{"compound": "HfSTe", "space_group": "P21/m", "system": "neutral S interstitial, 24-atom cell", "method": "rVV10", "DOS within ~0.4 eV of EF [states/eV per atom]": 0.128}
{"compound": "rhombohedral NbWTi2C4", "space_group": "No. 166", "system": "neutral W-on-Nb antisite defect, cell size N_atoms = 32", "method": "AM05", "DOS within ~0.4 eV of EF [states/eV per atom]": 0.348}
{"compound": "orthorhombic HfTi4Mo3Si8", "space_group": "No. 25", "system": "In substitutional on Si (site 2 of 4), 1 out of 16", "method": "HSE06 hybrid DFT", "DOS within ~0.4 eV of EF [states/eV per atom]": 0.392}
{"compound": "hexagonal magnesium diboride", "method": "r2SCAN+SOC", "DOS within ~0.4 eV of EF [states/eV per atom]": 0.221}
{"compound": "orthorhombic Ba2CuO3", "space_group": "No. 71", "system": "Ge substitutional on Cu, 1 out of 5", "method": "DFT (PBEsol)", "DOS within ~0.4 eV of EF [states/eV per atom]": 0.136}
{"compound": "trigonal Pd13Al9", "space_group": "No. 164", "system": "Au substitutional on Pd (site 1 of 4), 1 out of 26", "method": "DFT (PBEsol)", "DOS within ~0.4 eV of EF [states/eV per atom]": 0.303}
{"compound": "monoclinic Nb2CoSi2", "space_group": "No. 12", "system": "Al substitutional on Co, 1 out of 6", "method": "r2SCAN+rVV10", "DOS within ~0.4 eV of EF [states/eV per atom]": 0.471}
{"compound": "cubic BaPbHfNbO6", "space_group": "No. 216", "method": "DFT-LDA", "DOS within ~0.4 eV of EF [states/eV per atom]": 0.310}
{"compound": "orthorhombic Cr2NiB2", "space_group": "No. 71", "system": "Pt substitutional on Ni, 1 out of 7", "method": "MS-B86bl", "DOS within ~0.4 eV of EF [states/eV per atom]": 0.608}
{"compound": "orthorhombic TiSiGe", "space_group": "No. 43", "system": "neutral missing Ti atom, cell size N_atoms = 36", "method": "DFT-LDA", "DOS within ~0.4 eV of EF [states/eV per atom]": 0.436}
{"compound": "tetragonal Mg5Sc4", "space_group": "No. 139", "system": "neutral missing Mg atom (next to 8 Mg and 4 Sc), cell size N_atoms = 27", "method": "HISS", "remark": "doubtful: the average over energy may be far from the value at the Fermi level itself, and can even change the other way", "DOS within ~0.4 eV of EF [states/eV per atom]": 0.634}
{"compound": "BaNi2SnSb", "space_group": "P4/nmm", "system": "Mg substituting for Sn, 25% Mg", "method": "HSE12", "DOS within ~0.4 eV of EF [states/eV per atom]": 0.449}
{"compound": "trigonal Sr3PtGa3Ge2", "space_group": "No. 157", "system": "neutral Pt-on-Ga antisite defect, cell size N_atoms = 27", "method": "HSE06 hybrid DFT", "DOS within ~0.4 eV of EF [states/eV per atom]": 0.358}
{"compound": "orthorhombic ZrTi3Si2", "space_group": "No. 42", "method": "TM", "DOS within ~0.4 eV of EF [states/eV per atom]": 0.644}
{"compound": "tetragonal Ta3Mo5", "space_group": "No. 123", "method": "TASK", "DOS within ~0.4 eV of EF [states/eV per atom]": 0.520}
{"compound": "monoclinic HfTaTi2Se8", "space_group": "No. 8", "system": "neutral missing Se atom (site 4 of 8), cell size N_atoms = 36", "method": "HSE06+D3(BJ)", "DOS within ~0.4 eV of EF [states/eV per atom]": 0.257}
{"compound": "CaAlF6", "space_group": "Fm-3m", "system": "neutral Ca-on-Al antisite, 32-atom cell", "method": "r2SCAN meta-GGA", "DOS within ~0.4 eV of EF [states/eV per atom]": 1.215}
{"compound": "tetragonal Ba2IrO4", "space_group": "No. 139", "system": "S substitutional on O (next to 1 Ir), 1 out of 20", "method": "r2SCAN+D3(BJ)", "DOS within ~0.4 eV of EF [states/eV per atom]": 0.466}
{"compound": "AuAl", "space_group": "P4/nmm", "system": "neutral C interstitial, 32-atom cell", "method": "HSE06 hybrid DFT", "DOS within ~0.4 eV of EF [states/eV per atom]": 0.192}
{"compound": "hexagonal TaZn2", "space_group": "No. 194", "method": "r2SCAN+SOC", "DOS within ~0.4 eV of EF [states/eV per atom]": 0.541}
{"compound": "hexagonal CoNi7", "space_group": "No. 187", "method": "r2SCAN+rVV10", "DOS within ~0.4 eV of EF [states/eV per atom]": 1.340, "spin polarization near EF [%]": -78.93, "highest spin moment of any atom [μB]": 2.057}
{"compound": "cubic Sr2TiOsO6", "space_group": "No. 225", "system": "neutral missing Os atom, cell size N_atoms = 40", "method": "rMS-RPBEl", "DOS within ~0.4 eV of EF [states/eV per atom]": 0.458}
{"compound": "HfZrSn", "space_group": "P31m", "system": "Na substituting for Hf, 1 in 9", "method": "r2SCAN meta-GGA", "DOS within ~0.4 eV of EF [states/eV per atom]": 0.617}
{"compound": "tetragonal MgLa2Pd3As4", "space_group": "No. 115", "method": "HSE06 hybrid DFT", "DOS within ~0.4 eV of EF [states/eV per atom]": 0.269}
{"compound": "La3Al4Ge2", "space_group": "C2/m", "system": "Bi substituting for Ge, 1 in 6", "method": "r2SCAN meta-GGA", "DOS within ~0.4 eV of EF [states/eV per atom]": 0.338}
{"compound": "MoSi2-type Au2Al", "system": "Cu substitutional on Al, 1 out of 9", "method": "DFT (PBEsol)", "DOS within ~0.4 eV of EF [states/eV per atom]": 0.246}
{"compound": "CuNi3Sn2Sb", "space_group": "Cm", "system": "neutral Ni-on-Sn antisite (6-fold site), 35-atom cell", "method": "vdW-DF2", "DOS within ~0.4 eV of EF [states/eV per atom]": 0.575}
{"compound": "hexagonal Co3Si", "space_group": "No. 194", "system": "Sb substitutional on Si, 1 out of 6", "method": "mBEEF", "DOS within ~0.4 eV of EF [states/eV per atom]": 0.914}
{"compound": "orthorhombic Sr2Ir3AuGa4", "space_group": "No. 21", "system": "Pb substitutional on Ga (site 1 of 3), 1 out of 12", "method": "DFT (PBEsol)", "DOS within ~0.4 eV of EF [states/eV per atom]": 0.486}
{"compound": "tetragonal HfZrNb2Sn2", "space_group": "No. 107", "system": "neutral Nb-on-Sn antisite defect (next to 1 Hf, 4 Nb and 4 Zr), cell size N_atoms = 30", "method": "r2SCAN meta-GGA", "DOS within ~0.4 eV of EF [states/eV per atom]": 0.607}
{"compound": "Zr6CuGa2", "space_group": "P31m", "system": "Sn substituting for Ga, 1 in 12", "method": "HSE06 hybrid DFT", "remark": "doubtful: the cells may differ in a second way, such as a distortion that only some of them made, so their differences needn't come from the stated change", "DOS within ~0.4 eV of EF [states/eV per atom]": 0.751}
{"compound": "hexagonal Nb4InGaB2", "space_group": "No. 187", "system": "Pb substitutional on In, 1 out of 4", "method": "vdW-DF3-opt1", "DOS within ~0.4 eV of EF [states/eV per atom]": 0.352}